{"compound": "free pair of neutral argon and rhenium atoms", "system": "pair energy minus the sum of the isolated-atom energies, lowest state found", "method": "scalar-relativistic ωB97M-V", "remark": "not checked against measurements; lacks spin-orbit coupling, which matters here", "interaction energy (2.8 Å apart) [eV]": 0.408, "interaction energy (3 Å apart) [eV]": 0.227, "interaction energy (3.25 Å apart) [eV]": 0.096, "interaction energy (3.5 Å apart) [eV]": 0.030}
{"compound": "an isolated pair of neutral Zr and I atoms", "system": "lowest electronic state found, relative to the separate atoms", "method": "scalar-relativistic ωB97M-V", "remark": "not checked against measurements", "interaction energy (0.35 Å apart) [eV]": 8305.0, "interaction energy (0.4 Å apart) [eV]": 5695.5, "interaction energy (0.45 Å apart) [eV]": 4080.8, "interaction energy (0.5 Å apart) [eV]": 3036.0, "interaction energy (0.6 Å apart) [eV]": 1758.4, "interaction energy (0.7 Å apart) [eV]": 1032.1}